Calculations on monoclinic TaNbCN (space group #8) with SCAN (remark: doubtful: it includes the strain energy of another functional's geometry) yield an enthalpy of formation of -0.8 eV/atom.
Calculations on tetragonal KLaSn2Se6 (space group #123) with PET-OMAD-S (machine-learned potential) yield an enthalpy of formation of -0.7 eV/atom.